First-principles data

4H-SiC with SiO2 films on its polar faces, Si atom (bonded to 4 C at 1.79 to 1.90 Å; bonded to the added C; 5.8 Å into the 4H-SiC from the interface at the Si face (0001) of 4H-SiC) at interstitial C (charge 0; spin moment 2 μB; 6.8 Å into the 4H-SiC from the interface at the Si face (0001) of 4H-SiC) in a stack / PBEsol ΔSCF on HSE06 geometries (remark: atoms' shifts narrowly missed their lab check; one small model of the interface; the frozen core made Si's shifts 12% too large in test molecules) / initial-state component of the Si 2p CLS vs. the same atom in the defect-free cell: -0.17 eV / final-state contribution to the Si 2p core-level shift relative to the same atom without the defect: -0.06 eV